We ran r2SCAN+U and HSE06 on C4CaFe3O12 in R3 and found that its highest polar longitudinal frequency is 1597 cm-1.
When HfS4Sn in P2/m (at 300 K) is calculated with r2SCAN+rVV10, the median speed (heat carriers along the best direction) is 2.7 km/s and the median lifetime (heat carriers along the best direction) is 12 ps.
We ran r2SCAN+U and HSE06 on F6Ga2Mn in C2/c and found that its highest polar longitudinal frequency is 634 cm-1.
When Cu3VTe3Se in R3m is calculated with r2SCAN (remark: signs depend on the cell's orientation), the Pockels coefficient (r33) is -0.80 pm/V, the Pockels coefficient (r22) is -0.76 pm/V, the Pockels coefficient (r13) is 0.21 pm/V and the Pockels coefficient (r51) is -0.21 pm/V.